Computed values

Crystal, Symmetry, Functional, Remark, Result
CsCl-type MnZn, -, r2SCAN meta-GGA, -, CIE 1976 lightness 70; a* (CIELAB colour) 10; b* 12; C* (CIELAB color) 16
Cs4KPu3O12, I4/m, r²SCAN+U, -, net spin magnetic moment including spin–orbit interaction 4.67 μB per formula unit
Ag2S2O7, P-1, HSE06 hybrid DFT, -, computed lowest direct bandgap 4.55 eV; computed band gap with SOC 4.16 eV
B2CaRu3, P6/mmm, r2SCAN meta-GGA, -, ρλ figure of merit along the worst transport axis 16.0 ×10⁻¹⁶ Ω m²; current spin polarisation P 12 %
ordered LiTlSe0.5S1.5, C2, r2SCAN meta-GGA, -, effective mass of electrons at an angle of 15° to the normal of the (100) plane 0.35 m_0; effective mass of electrons in the plane perpendicular to that direction 0.28 m_0
ordered Mg0.5Zn0.5Ni3N, Fm-3m, r2SCAN meta-GGA, -, n(Ni 3d) per atom summed over filled states 8.8; occupied Ni 3d band centre relative to E_F -1.95 eV; n(Zn 3d) per atom summed over filled states 10; occupied Zn 3d band centre relative to E_F -7.34 eV; n(N 2p) per atom summed over filled states 4.4; occupied N 2p band centre relative to E_F -6.84 eV
CoGePt2, Fmmm, r2SCAN meta-GGA, -, computed E_g 0.0 eV
ordered LaZn2In0.5Al1.5, P-4m2, r2SCAN meta-GGA, "metallic, and in good metals electrons carry most of the heat", bulk-to-shear modulus ratio 1.61; compressional wave velocity 4.81 km/s; transverse elastic wave velocity v_t 2.80 km/s; Debye sound velocity v_D 3.11 km/s; θ_D 338 K; lower limit of lattice thermal conductivity 0.77 W m⁻¹ K⁻¹